FeCo₄Mn (P3m1); LAK; calculated bandgap: 0.0 eV